Calculated properties

According to optB88-vdW//r2SCAN+rVV10, the reaction MoOCl4 → MoOCl3* + Cl* at a full inhibitor layer of pyridine (bound by pyridine → C5H4N* + ½ H2; 4.6 per nm²), less one molecule per cell, on bare Mo(110) slab (1.54 nm² cell) (remark: not checked against measurements; the inhibitors move aside, over an unknown barrier) has a final-state energy with products adsorbed, relative to reactants at infinite separation of -3.27 eV.
At the optB88-vdW//rev-vdW-DF2 level, *CH₃C(O)NCH + *O → *CH₃C(O)NC + *OH on Ru(0001) (remark: not checked against measurements) shows a ΔE_r (each adsorbed species calculated separately) of 0.44 eV.
At the r2SCAN+rVV10 level, the reaction Hf(NMe2)4 → Hf(NMe2)3* + NMe2* (Hf(NMe2)4 = tetrakis(dimethylamido)hafnium) at a full inhibitor layer of (dimethylamino)dimethyl(octyl)silane (bound by SiMe2(nOct)(NMe2) → SiC12H28N* + ½ H2; 1.3 per nm²) on bare Cu(111) (1.48 nm² cell) (remark: not checked against measurements; the inhibitors move aside, over an unknown barrier) shows a final-state energy with products adsorbed, relative to reactants at infinite separation of 0.36 eV.
At the optB88-vdW//rev-vdW-DF2 level, the reaction CH2CH* → CH2* + CH* on N/Ti-terminated TiN(100) (remark: not checked against measurements) shows a ΔE_r (each adsorbed species calculated separately) of 1.79 eV.